First-principles data

HSE06 gives a neutral Mo vacancy (site 1 of 3) in Nb3Mo3Al2C4 [P3m1] (48-atom cell) a density of states within about 0.4 eV of the Fermi level of 0.337 states/eV per atom.
HSE06 gives a neutral Co-site vacancy (V_Co) (site 4 of 4) in tetragonal Fe-Co-Ni compound Fe8Co7Ni [I4/mmm, No. 139] (32-atom supercell) a density of states within about 0.4 eV of the Fermi level of 0.207 states/eV per atom, a spin polarisation near the Fermi level of 6.75 %, a net spin moment of the cell of 77.89 μB and a largest spin moment on one atom of 3.419 μB.
r2SCAN predicts that a neutral S-on-As antisite defect (S_As) in triclinic Mo2AsS2 [P-1, No. 2] (30-atom supercell) has a density of states within about 0.4 eV of the Fermi level of 0.304 states/eV per atom.
AM05 gives a neutral Ru-site vacancy (V_Ru) in tetragonal Ru-Pt-Ni-Al compound RuPtNi2Al2 [P4mm, No. 99] (24-atom supercell) a density of states within about 0.4 eV of the Fermi level of 0.790 states/eV per atom.
r2SCAN predicts that a neutral Cu-on-Zn antisite defect (Cu_Zn) (next to 7 Cu and 1 Ni) in trigonal Ni-Cu-Zn compound NiCu2Zn3 [P-3m1, No. 164] (36-atom supercell) has a density of states within about 0.4 eV of the Fermi level of 0.345 states/eV per atom.
PBEsol gives orthorhombic Cu-Au-In compound Cu7AuIn [Imm2, No. 44] a density of states within about 0.4 eV of the Fermi level of 0.311 states/eV per atom and an energy of mixing from Au8In and Cu8In in the C2/m structure of -14.92 meV/atom.
LDA predicts that Zn substituting for Al (site 1 of 3) in AgAl [P3m1] (3.7% Zn) has a density of states within about 0.4 eV of the Fermi level of 0.298 states/eV per atom.
r2SCAN predicts that tetragonal magnesium rhodium silicide (MgRh2Si) [P4/mmm, No. 123] has a density of states within about 0.4 eV of the Fermi level of 0.334 states/eV per atom.
PBEsol predicts that an Ag dopant on a Ru site (Ag_Ru) in tetragonal Mo-Ru-Al compound Mo2RuAl5 [P4/mmm, No. 123] (substitution level 1/4) has a density of states within about 0.4 eV of the Fermi level of 0.634 states/eV per atom.
r2SCAN gives a neutral Rh vacancy in TaRhNi4 [F-43m] (24-atom cell) a density of states within about 0.4 eV of the Fermi level of 1.014 states/eV per atom.
HSE06 gives V substituting for W in WAs2 [C2/m] (1 in 12) a density of states within about 0.4 eV of the Fermi level of 0.292 states/eV per atom.
rev-vdW-DF2 predicts that orthorhombic magnesium rhodium boride (Mg2Rh5B4) [Fmmm, No. 69] has a density of states within about 0.4 eV of the Fermi level of 0.320 states/eV per atom.